Computed values

With WC, we obtain for zirconium titanium germanide (ZrTiGe) [P4/nmm] a DOS within ~0.4 eV of EF of 0.835 states/eV per atom. With r2SCAN, we obtain for Co3Ni3Cu2 [Pmn21] (2 + 2 superlattice) (remark: doubtful: it includes the strain energy of another functional's geometry) a formation energy of 0.08 eV atom⁻¹. With SG4, we obtain for ZrNbAl [P4/nmm] a R at 589 nm of 49.59 %, a real part of the complex refractive index at 589 nm of 3.230, a k (589 nm) of 2.782, a real part of the complex refractive index at 193 nm of 1.511 and a k (193 nm) of 1.881. With rev-vdW-DF2, we obtain for tin monoxide [Pmn2_1] a calculated bandgap of 1.43 eV. When SnO (P4/nmm) is measured, the band gap is 0.7 eV. Calculations on silver gold oxide (AgAuO2) [P2_1/m] (2/2 superlattice) with HSE06+D3(BJ) yield a strong-absorption onset (α = 10 μm⁻¹) of 0.916 eV, a R at 589 nm of 34.80 %, a real part of the complex refractive index at 589 nm of 3.135, a k (589 nm) of 1.461, a real part of the complex refractive index at 193 nm of 1.956 and a k (193 nm) of 1.390. With vdW-DF-C09, we obtain for Ru3Ir intermetallic [P6_3/mmc] (remark: doubtful: it includes the strain energy of another functional's geometry) a formation energy of -0.05 eV atom⁻¹. With PET-MAD-S 1.6 (machine-learned potential), we obtain for hafnium germanide (Hf2Ge) [I4/mcm] a volume of 19.1 Å^3/atom. Calculations on ordered Hf2In0.5Ga0.5 [C2/m] with PET-OMat-S (machine-learned potential) yield a volume of 21.1 Å^3/atom.